DFT results

When Rb₂HgO₂ in #139 is calculated with r²SCAN, the static dielectric constant ε0 is 6.